Formula, Symmetry, Case, Functional, Remark, Result
amorphous phase of In-Ga-Zn-O with 1:3:2 cation stoichiometry, -, "O atom (bonded to 2 Ga and 1 Zn at 1.80 to 2.03 Å), defect-free quenched configuration #4", r2SCAN, such values missed their lab check; a learned potential made the glass, oxygen-17 quadrupolar coupling C_Q 6.09 MHz; quadrupolar asymmetry parameter ηQ 0.21
SiO2 on Si0.75Ge0.25(001) strained to Si, -, "Si dangling bond (backed by two Si and one Ge, a centre of the Pb family) near the interface, 0.9 Å into the Si0.75Ge0.25 from interface 1, total charge 0, reaction: Si• + NH3 → Si-NH2 + H", LC-ωPBE + transition-state theory with a kT/h prefactor, "one path at one site in one model; the bonds that change differ from those named; the released atom ends up bonded, not free; may include a change elsewhere in the stack; the products have a lower arrangement; not checked against measurements", log10(k_rev/s⁻¹) with zero-point energy correction at 125 °C 3.7; log10(k_rev/s⁻¹) with zero-point energy correction at 400 °C 7.7
clean molybdenum (110) surface, -, "reaction Hf(NMe2)4 → Hf(NMe2)3* + NMe2* (Hf(NMe2)4 = tetrakis(dimethylamido)hafnium) at a full inhibitor layer of pyridine (bound by pyridine → C5H4N* + ½ H2; 4.6 per nm²), less one molecule per cell,, 1.54 nm² of surface per supercell", rev-vdW-DF2//r²SCAN+rVV10, not checked against measurements, "saddle-point energy relative to the isolated reactants 1.51 eV; barrier height measured from the adsorbed state 2.05 eV; ΔE‡ shift of the TS level by the inhibitor (inhibited − uninhibited, best site on each) 4.25 eV; reaction energy before product desorption, relative to the separated reactants -0.04 eV"
InGaZnO4, P2/m, "Li on Zn's site next to Sn on Ga's site, with its cations ordered, in its lowest form at each charge", r2SCAN, not checked against measurements, "relaxation volume ΔV_rel of the 0 charge state 5.3 Å^3; formation energy sensitivity to equibiaxial tensile strain in the (001) plane for the defect with charge 0, ∂E_form/∂ε -49 meV/%; formation energy change per unit tensile strain under [100] uniaxial stress, defect charge 0 -17 meV/%"
crystalline LaCl3, P63/m, etch reaction LaCl3(s) + NH3(g) → LaCl3(NH3)(g), RPBE//r²SCAN+rVV10, only r2SCAN+rVV10 has a lab check's verdict, "overall reaction energy, normalised to the number of atoms removed 0.53 eV"
sapphire (Al2O3), -, "C–vacancy complex (C_Al–V_Al), charge 0, spin 1, about C1 symmetry, nucleus: O with 4 Al at 1.85 to 2.07 Å, 2.45 Å from the atom with the most spin", HSE06, "the ground state is unsure; the sign means little, as η is near 1", ¹⁷O NQCC 0.78 MHz; electric field gradient asymmetry parameter 0.97
amorphous phase of In-Ga-Zn-O with 4:2:3 cation stoichiometry, -, "In atom (bonded to 4 O and 1 H; to 5 O without the defect; 2.06 Å from the defect) at an O vacancy holding one H (charge +1; as H on metal; the missing O was bonded to 2 In and 1 Zn; nearest metals In at 2.0 Å, Zn at 2.1 Å, In at 2.1 Å, Ga at 3.5 Å and In at 3.5 Å)", r2SCAN, "such values missed their lab check, which had only other elements; a learned potential made the glass", ¹¹⁵In C_Q 160 MHz; quadrupolar asymmetry parameter ηQ 0.18
amorphous phase of In-Ga-Zn-O with 2:1:3 cation stoichiometry, -, "O atom (bonded to 1 In and 3 Zn at 1.94 to 2.12 Å), defect-free quenched configuration #1", r²SCAN with semicore states, such values missed their lab check; a learned potential made the glass, oxygen-17 quadrupolar coupling C_Q 3.76 MHz
bond-breaking step that turns adsorbed SiCl2F into adsorbed SiCl2 plus fluorine adatom on Co/Si-terminated CoSi(100), -, -, harmonic transition-state theory on rev-vdW-DF2, this method missed its lab check on barriers, "log10 of the forward rate constant in s⁻¹ at 200 °C 8.1; log10 of the forward rate constant in s⁻¹ at 300 °C 8.9; log10 of the forward rate constant in s⁻¹ at 400 °C 9.5; log10(k_rev/s⁻¹) at 300 °C, per site at unit coverages 12.7"
OSG (SiCOH) with one methyl group per Si atom (modeled as Si22C22O33H66), -, "reaction Si-O + H2O → Si-OH + H-O of one molecule with one Si-O bond, one typical bond, r = 1.62 Å, θ(Si–O–Si) = 168°, nearest neighbors of attacked Si: 3 O and 1 C, of leaving O: 2 Si", r²SCAN+rVV10, this method missed its lab check on reaction energies; the glass is a bond-switching model, "Gibbs energy of reaction ΔrG (25 °C, all partial pressures 1 bar) 0.37 eV; Gibbs energy of reaction ΔrG (400 °C, all partial pressures 1 bar) 0.99 eV; Gibbs energy of reaction ΔrG (900 °C, all partial pressures 1 bar) 1.78 eV"
clean p(2×2)-reconstructed Si(100) surface with asymmetric (buckled) dimers after uptake of 8.5 H atoms/nm², -, "removal of one surface atom as SiH2(g), periodic surface cell, 1.18 nm² in area", rev-vdW-DF2//r²SCAN+rVV10, "not checked against measurements; a rebuilt layer, which a real surface needn't reach; an upper bound", "removal energy at the easiest site found, with any ligands taken from the surface 4.35 eV"
"H atom transfer from adsorbed SiHBr to the Si-terminated Mo3Si(110) surface, leaving SiBr*", -, -, harmonic transition-state theory on rev-vdW-DF2, this method missed its lab check on barriers, log10 of the forward rate constant in s⁻¹ at 200 °C 10.9; log10 of the forward rate constant in s⁻¹ at 300 °C 11.4; log10 of the forward rate constant in s⁻¹ at 400 °C 11.7
ion-pair process e⁻ + SiCl2(NH3) → [SiCl2]⁻ + [NH3]⁺ + e⁻ (gas phase), -, -, r²SCAN-D4//ωB97X-D3(BJ), not checked against measurements, thermochemical threshold at 0 K 9.50 eV
an isolated pair of neutral Co atoms, -, "lowest electronic state found, relative to the separate atoms", scalar-relativistic PBE0, not checked against measurements, potential energy of interaction with the atoms 0.6 Å apart 588.2 eV; potential energy of interaction with the atoms 0.7 Å apart 322.0 eV; potential energy of interaction with the atoms 0.8 Å apart 185.1 eV; potential energy of interaction with the atoms 0.9 Å apart 108.6 eV; potential energy of interaction with the atoms 1 Å apart 64.41 eV; potential energy of interaction with the atoms 1.1 Å apart 37.85 eV
amorphous Si3N4 with 4.3 NH2 and 4.3 NH per nm², -, "CF3COOH adsorbed, 1.16 nm² cell", HSE06-D3(BJ)//r²SCAN+rVV10, not checked against measurements; one patch of a glass that a learned potential made; the slab has a lower form, energy change on adsorption of the intact molecule (negative if bound) -0.92 eV
bixbyite Dy2O3, -, interstitial W atom, r²SCAN with HSE06 band edges, a lower state may be missing; a further charge may be stable, most positive thermodynamically stable charge state 6 e; lowest stable charge state 0.00 e
a Si vacancy near the interface of SiO2 on Si(001) under 1.5% biaxial tension, -, "7.6 Å into the Si from interface 1, at a site bonded to 4 Si", HSE06, one site in one model; this method missed its lab check, (+1/0) charge transition level above the Si VBM 0.09 eV; distance of the (+1/0) trap level below EC of Si 0.79 eV; (+1/0) charge transition level above the VBM of amorphous SiO2 3.59 eV; trap level (+1/0) below EC of a-SiO2 3.89 eV; (0/-1) charge transition level above the Si VBM 0.55 eV; distance of the (0/-1) trap level below EC of Si 0.33 eV
gaseous Pt(CO)3(NH3), -, name: amminetricarbonylplatinum, binary-encounter-Bethe (BEB) theory on Hartree-Fock orbitals with an ωB97M-V threshold, not checked against measurements; Hartree-Fock's electronic state may differ from DFT's, total ionisation cross section σ_ion for 10 eV electrons 0.539 Å²; total ionisation cross section σ_ion for 12 eV electrons 1.36 Å²; total ionisation cross section σ_ion for 15 eV electrons 2.79 Å²; total ionisation cross section σ_ion for 20 eV electrons 5.44 Å²; total ionisation cross section σ_ion for 30 eV electrons 10.6 Å²; total ionisation cross section σ_ion for 50 eV electrons 15.4 Å²
amorphous ternary oxide containing gallium and zinc in a mole ratio of 5 to 1, -, "Ga atom (neighbours O at 1.81, 1.82 and 1.84 Å; H at 1.56 Å; nearest metal Ga at 2.81 Å; 1.56 Å from the defect) at an O vacancy holding two H (charge +2; as one H on metal and a hydroxyl; the missing O was bonded to 3 Ga; nearest metals Ga at 1.8 Å, Ga at 1.9 Å, Ga at 2.2 Å, Ga at 3.4 Å and Ga at 3.7 Å)", HSE06 on r²SCAN geometries, such values missed their lab check; a learned potential made the glass, gallium-71 quadrupolar coupling C_Q -14.3 MHz; quadrupolar asymmetry parameter ηQ 0.87
amorphous phase of In-Ga-Zn-O with 4:1:1 cation stoichiometry, -, "O atom (bonded to 2 In and 1 Ga; 2.44 Å from the defect) at an O vacancy (charge 0; the missing O was bonded to 3 In and 1 Ga; nearest metals Ga at 1.5 Å, In at 1.8 Å, In at 2.3 Å, In at 2.8 Å and In at 3.8 Å)", HSE06 on r²SCAN geometries, such values missed their lab check; a learned potential made the glass, oxygen-17 quadrupolar coupling C_Q 5.36 MHz
the gas-phase dissociative ionization e⁻ + Ga(GeH3)Cl2 → GaCl2 + GeH3⁺ + 2 e⁻, -, -, ωB97M-V//ωB97X-D3(BJ), not checked against measurements, thermochemical threshold at 0 K 10.69 eV
Cu6 cluster on Pt(111), -, "lowest-energy structure found, unreacted with the surface", r²SCAN+rVV10, this method missed its lab check; the program warned about an electronic state, Eb/n relative to isolated adatoms (positive = attractive) 0.25 eV; E_detach (one atom to an isolated adatom) 0.37 eV; E/atom above the bulk metal 0.15 eV; Eb = (E_slab + n E_atom − E_cluster/slab)/n 3.98 eV; splitting energy into 4-atom + 2-atom adsorbed clusters 0.67 eV; splitting energy into 3-atom + 3-atom adsorbed clusters 0.59 eV
Σ3 (112)[1-10] symmetric tilt grain boundary in CsCl-type RuAl, -, -, r2SCAN, -, shortest aluminum-aluminum distance 2.72 Å; shortest aluminum-ruthenium distance 2.53 Å; shortest ruthenium-ruthenium distance 2.51 Å
Si-terminated IrSi(011) slab with O substituted at one Si site 4.5 Å below the surface, -, b < a < c setting, rev-vdW-DF2, -, vertical position of O above the clean surface's outermost atoms -4.48 Å; off-center displacement of O 0.64 Å; closest oxygen–iridium contact distance 2.04 Å; q_Bader(O) -0.80 e; maximal displacement magnitude among host atoms 0.23 Å
InGaZnO4 (R3m) with Si on 11.1% of the Ga sites (1.4×10²¹ cm⁻³), -, "crystal with Ga and Zn in separate layers, periodic array of neutral dopants, at the undoped r2SCAN lattice, no spin-orbit coupling", LAK on r²SCAN geometries, not checked against measurements, "rms electron–impurity matrix element times supercell volume at momentum transfer 0.73 Å⁻¹, 1.51 eV from the band edge 18 eV Å³"
CH3C(O)2CHC(C)O* → CH3C(CH)(O)O* + CCO* on Ru(10-11), -, -, rev-vdW-DF2, not checked against measurements, reaction energy for separately adsorbed reactants and products -0.10 eV
Nb(cyclo[CCHCHCHCH])Cp adsorbed on Si-terminated NbSi2(10-12), -, -, r²SCAN+rVV10//rev-vdW-DF2, the same calculation in rev-vdW-DF2 missed its lab check, "formation energy relative to Nb(s), CH4(g) and H2(g) 10.31 eV"
amorphous HfO2 surface bearing 6.7 OH groups per nm², -, "tetrakis(ethylmethylamido)hafnium adsorbed on a full inhibitor layer of trimethoxy(propyl)silane (bound by Si(nPr)(OMe)3 + H* → SiC5H13O2* + CH4O; 2.5 per nm²), 1.19 nm² of surface per supercell", transition-state theory on HSE06-D3(BJ)//r²SCAN+rVV10, not checked against measurements; one patch of a glass that a learned potential made; with estimated vibrations, log10 k_des (k_des in s⁻¹) for desorption of the intact molecule at 150 °C 12.3
reaction SiHN(C(CH3)(NCH3))(CH3)* → SiN(C(CH3)(NCH3))(CH3)* + H* on Sc/Si-terminated ScSi(010) (axes c < a < b), -, -, optB88-vdW//rev-vdW-DF2, not checked against measurements; the program warned about an electronic state, reaction energy for separately adsorbed reactants and products -0.21 eV
the aqueous oxidation of the Si-H bond of Si(SiH3)3-H (a cluster model of silicon) by HO2⁻, -, "3 further explicit waters, etchant at 1 mol/L, multistep oxidation", r²SCAN-D4/SMD//B3LYP-D4, this method missed its lab check, "free energy of the pre-reaction complex with respect to the isolated reactants at 25 °C 21.3 kJ/mol; Gibbs energy of activation Δ‡G for TS1 measured from the isolated reactants (formation of the Si-O bond, 25 °C) 35.2 kJ/mol; Gibbs free energy of the intermediate (adduct) relative to the separated reactants at 25 °C 24.1 kJ/mol; Gibbs free energy of TS2 (H–O formation, Si–H and O–O cleavage, H transfer) relative to the separated reactants at 25 °C 45.5 kJ/mol; relative free energy of the product complex (PC) at 25 °C, with the sum of the isolated reactants set to zero -405.9 kJ/mol"
Ru65O35 in amorphous form, -, rapidly cooled from the liquid state, PBEsol, not fully relaxed; a learned potential made the glass, minimum O–O interatomic distance 2.31 Å; separation of the closest O–Ru pair 1.79 Å; minimum Ru–Ru interatomic distance 2.36 Å
"non-polar orthorhombic (Pbcn) HfO2 with Ce on 6.25% of the cation sites, with the dopants filling adjacent cation planes in turn, normal to the polar phase's b axis", -, "no applied stress or strain, modeled with a Hf30Ce2O64 cell", HSE06 on r²SCAN+rVV10 geometries, not checked against measurements, "highest occupied electronic level measured from that of the polar Pca2_1 structure, with energies lined up at the anions -0.36 eV; ΔEC relative to the polar Pca21 phase (aligned at the anions) -0.15 eV"